We ran optB86b-vdW on orthorhombic Zr$_4$ON$_3$ in No. 65 and found that its theoretical bandgap energy is 0.0 eV.

When tetragonal PdTc$_2$Zr$_3$ in No. 123 is calculated with DFT (r2SCAN), the enthalpy of formation is -0.6 eV per atom.

We ran Boltzmann equation in r2SCAN on CuAl3As2Se2 in P-4m2 and found that its relative coherence contribution to the lattice thermal conductivity at 300 K (BTE, r2SCAN) is 0.78 %, its lattice thermal conductivity anisotropy ratio κ$_{max}$/κ$_{min}$ at 300 K (BTE, r2SCAN) is 2.09, its lowest directional κ$_L$ at 300 K (r2SCAN, phonon BTE) is 5.91 W/(m K), its mean relative phonon linewidth at 300 K (BTE, r2SCAN) is 1.07 %, its lattice thermal conductivity (κ$_{xx}$ + κ$_{yy}$ + κ$_{zz}$)/3 at 300 K (r2SCAN, BTE) is 10.21 W/(m K) and its r2SCAN orientationally averaged lattice thermal conductivity κ$_{lat}$ for 20 nm grains at 300 K is 2.8 W/(m K).

When SrPbTeO6 in P312 (temperature: 300) is calculated with DFT (r2SCAN), the largest principal value of the r2SCAN BTE lattice thermal conductivity tensor at 300 K is 6.11 W/(m K), the mean κ$_{lat}$ at 300 K with no phonon–isotope scattering (r2SCAN phonon BTE) is 5.25 W/(m K), the proportion of heat-carrying phonon scattering due to four-phonon interactions in an r2SCAN BTE calculation at 300 K is 5.0 %, the r2SCAN BTE mean free path Λ$_{50}$ at 50% thermal conductivity accumulation at 300 K is 41.9 nm, the BTE-calculated LTC along the a axis at 300 K using r2SCAN is 6.11 W/(m K) and the phonon thermal conductivity along b at 300 K from r²SCAN Boltzmann transport calculations is 6.11 W/(m K).

When trigonal GaGeO$_3$ in No. 162 is calculated with r2SCANh, the theoretical E$_g$^dir is 4.03 eV, the ρ$_{calc}$ is 5.13 g/cm³ and the formation energy ΔE$_{cp}$ relative to the most competing phases is 46 meV/atom.

When rhombohedral ScGaB$_2$O$_6$ in No. 148 (temperature: 300) is calculated with hybrid DFT (HSE06), the lattice thermal conductivity along the most conductive direction at 300 K from the Boltzmann transport equation with HSE06 is 14.54 W/(m K), the Tr(κ$_L$)/3 of the isotope-pure crystal at 300 K from the phonon Boltzmann equation with HSE06 is 13.99 W/(m K), the 4ph share of the total scattering rate of heat-carrying phonons at 300 K (HSE06 phonon BTE) is 3.0 %, the phonon mean free path at which the normalized cumulative κ$_L$ reaches 0.5 (BTE with HSE06, T = 300 K) is 37.6 nm, the κ$_{ph}$(300 K) along a from HSE06 Boltzmann transport calculations is 14.54 W/(m K) and the lattice thermal conductivity κ$_b$ at 300 K from HSE06 BTE calculations is 14.54 W/(m K).

When AgMg2AlTe4 in I-4 is calculated with G0W0 with spin-orbit coupling, the theoretical bandgap energy is 2.8 eV.

When BaAuGa in P213 is calculated with DFT (r2SCAN), the shear modulus G is 17 GPa and the modulus of elasticity is 47 GPa.